First-principles data

With LAK on r²SCAN geometries, we obtain for an In atom (bonded to 6 O at 2.05 to 2.46 Å) in amorphous In-Ga-Zn oxide (In:Ga:Zn = 1:3:2) (defect-free, quenched sample 7) (remark: such values missed their lab check, which had only other elements; a learned potential made the glass; the sign means little, as η is near 1) a nuclear quadrupole interaction constant C_Q(¹¹⁵In) of 285 MHz. Calculations on an In atom (bonded to 6 O at 2.09 to 2.48 Å) in amorphous In-Ga-Zn-O (In:Ga:Zn = 4:1:1) (defect-free quenched configuration #3) with LAK on r²SCAN geometries (remark: such values missed their lab check, which had only other elements; a learned potential made the glass) yield a nuclear quadrupole interaction constant C_Q(¹¹⁵In) of 278 MHz. Calculations on an In atom (bonded to 5 O; 2.63 Å from the defect) at interstitial H (charge -1; as a hydroxyl; nearest metals Zn at 2.5 Å, In at 2.6 Å, In at 2.6 Å, Ga at 2.7 Å and Zn at 2.9 Å) in amorphous In-Ga-Zn-O (In:Ga:Zn = 5:1:6) with LAK on r²SCAN geometries (remark: such values missed their lab check, which had only other elements; a learned potential made the glass; it may ionize in a larger cell; metals trap two of the electrons, and in HSE06 such forms are almost never as stable as charge +1; the sign means little, as η is near 1) yield a nuclear quadrupole interaction constant C_Q(¹¹⁵In) of -137 MHz. With r2SCAN, we obtain for an In atom (bonded to 5 O; 3.50 Å from the defect) at an O vacancy holding two H (charge +2; as one H on metal and a hydroxyl; the missing O was bonded to 1 In and 2 Ga; nearest metals Ga at 1.8 Å, In at 2.1 Å, Ga at 2.2 Å, In at 3.3 Å and Ga at 3.6 Å) in amorphous ternary oxide containing indium and gallium in a mole ratio of 1 to 2 (remark: such values missed their lab check, which had only other elements; a learned potential made the glass; the structure isn't a minimum in HSE06) a nuclear quadrupole interaction constant C_Q(¹¹⁵In) of -158 MHz and a quadrupolar asymmetry of 0.89. Calculations on an In atom (bonded to 4 O; 3.60 Å from the defect) at an O vacancy holding two H (charge 0; as two H on metals; the missing O was bonded to 2 Ga and 1 Zn; nearest metals Zn at 1.8 Å, Ga at 2.0 Å, Ga at 2.2 Å, In at 3.6 Å and Zn at 3.7 Å) in amorphous InGaZnO₄ cooled from the melt at 270 K/ps with HSE06 on r²SCAN geometries (remark: such values missed their lab check, which had only other elements; a learned potential made the glass; includes a lasting rearrangement of the glass) yield a nuclear quadrupole interaction constant C_Q(¹¹⁵In) of 188 MHz. Calculations on an In atom (bonded to 5 O and 1 H; to 6 O without the defect; 2.10 Å from the defect) at an O vacancy holding two H (charge 0; as two H on metals; the missing O was bonded to 2 In and 1 Ga; nearest metals In at 1.8 Å, Ga at 2.1 Å, In at 2.4 Å, Ga at 3.1 Å and Zn at 3.4 Å) in amorphous In-Ga-Zn-O (In:Ga:Zn = 3:1:2) with HSE06 on r²SCAN geometries (remark: such values missed their lab check, which had only other elements; a learned potential made the glass; includes a lasting rearrangement of the glass) yield a nuclear quadrupole interaction constant C_Q(¹¹⁵In) of -198 MHz. Calculations on an In atom (bonded to 6 O at 2.08 to 2.41 Å) in amorphous ternary oxide containing indium and zinc in a mole ratio of 1 to 1 (defect-free quenched configuration #4) with LAK on r²SCAN geometries (remark: such values missed their lab check, which had only other elements; a learned potential made the glass) yield a nuclear quadrupole interaction constant C_Q(¹¹⁵In) of 243 MHz. Calculations on an In atom (bonded to 5 O; 3.76 Å from the defect) at an O vacancy holding one H (charge -1; as H on metal; the missing O was bonded to 3 In and 1 Ga; nearest metals In at 2.0 Å, Ga at 2.1 Å, In at 2.5 Å, In at 3.3 Å and In at 3.6 Å) in amorphous ternary oxide containing indium and gallium in a mole ratio of 3 to 1 with r2SCAN (remark: such values missed their lab check, which had only other elements; a learned potential made the glass; it may ionize in a larger cell; metals trap two of the electrons, and in HSE06 such forms are almost never as stable as charge +1; includes a lasting rearrangement of the glass) yield a nuclear quadrupole interaction constant C_Q(¹¹⁵In) of 285 MHz and a quadrupolar asymmetry of 0.41. Calculations on an In atom (bonded to 5 O at 2.06 to 2.23 Å) in amorphous In-Ga-Zn-O (In:Ga:Zn = 4:2:3) (defect-free quenched configuration #6) with r2SCAN (remark: such values missed their lab check, which had only other elements; a learned potential made the glass; the sign means little, as η is near 1) yield a nuclear quadrupole interaction constant C_Q(¹¹⁵In) of -142 MHz and a quadrupolar asymmetry of 0.93. Calculations on an In atom (bonded to 5 O; 3.90 Å from the defect) at interstitial H (charge +1; as a hydroxyl; nearest metals Zn at 2.3 Å, In at 2.6 Å, In at 2.7 Å, In at 2.8 Å and In at 2.8 Å) in amorphous ternary oxide containing indium and zinc in a mole ratio of 2 to 1 with r2SCAN (remark: such values missed their lab check, which had only other elements; a learned potential made the glass) yield a nuclear quadrupole interaction constant C_Q(¹¹⁵In) of -261 MHz and a quadrupolar asymmetry of 0.14. With HSE06 on r²SCAN geometries, we obtain for an In atom (with a share of the trapped electrons; neighbours O at 2.09, 2.10 and 2.13 Å; nearest metal Zn at 2.59 Å; 1.66 Å from the defect) at an O vacancy (charge 0; the missing O was bonded to 1 In and 2 Zn; nearest metals In at 1.7 Å, Zn at 1.7 Å, Zn at 2.6 Å, In at 3.5 Å and In at 3.6 Å) in amorphous ternary oxide containing indium and zinc in a mole ratio of 5 to 1 (remark: such values missed their lab check, which had only other elements; a learned potential made the glass) a nuclear quadrupole interaction constant C_Q(¹¹⁵In) of -367 MHz and a quadrupolar asymmetry of 0.31. With HSE06 on r²SCAN geometries, we obtain for an In atom (bonded to 6 O at 2.16 to 2.28 Å) in amorphous In-Ga-Zn-O (In:Ga:Zn = 2:1:2) (defect-free quenched configuration #2) (remark: such values missed their lab check, which had only other elements; a learned potential made the glass) a nuclear quadrupole interaction constant C_Q(¹¹⁵In) of 136 MHz. With r2SCAN, we obtain for an In atom (bonded to 5 O; to 6 O without the defect; 3.95 Å from the defect) at an O vacancy (charge +2; the missing O was bonded to 1 In, 1 Ga and 2 Zn; nearest metals Zn at 2.4 Å, In at 2.4 Å, Zn at 2.6 Å, Ga at 2.8 Å and Ga at 3.6 Å) in amorphous In-Ga-Zn-O (In:Ga:Zn = 1:1:2) (remark: such values missed their lab check, which had only other elements; a learned potential made the glass; includes a lasting rearrangement of the glass) a nuclear quadrupole interaction constant C_Q(¹¹⁵In) of -192 MHz and a quadrupolar asymmetry of 0.64. With HSE06 on r²SCAN geometries, we obtain for an In atom (bonded to 5 O at 2.05 to 2.20 Å) in amorphous In-Ga-Zn-O (In:Ga:Zn = 3:1:1) (defect-free quenched configuration #2) (remark: such values missed their lab check, which had only other elements; a learned potential made the glass) a nuclear quadrupole interaction constant C_Q(¹¹⁵In) of -168 MHz. Calculations on an In atom (bonded to 5 O at 2.06 to 2.19 Å) in amorphous In-Ga-Zn-O (In:Ga:Zn = 2:1:1) (defect-free quenched configuration #2) with r²SCAN with semicore states (remark: such values missed their lab check, which had only other elements; a learned potential made the glass) yield a nuclear quadrupole interaction constant C_Q(¹¹⁵In) of -185 MHz. Calculations on an In atom (bonded to 6 O; 3.93 Å from the defect) at an O vacancy holding one H (charge -1; as H on metal; the missing O was bonded to 1 In and 3 Zn; nearest metals In at 1.9 Å, Zn at 1.9 Å, Zn at 2.3 Å, Zn at 2.4 Å and Zn at 3.6 Å) in amorphous ternary oxide containing indium and zinc in a mole ratio of 1 to 2 with r2SCAN (remark: such values missed their lab check, which had only other elements; a learned potential made the glass; it may ionize in a larger cell; metals trap two of the electrons, and in HSE06 such forms are almost never as stable as charge +1) yield a nuclear quadrupole interaction constant C_Q(¹¹⁵In) of -218 MHz and a quadrupolar asymmetry of 0.89.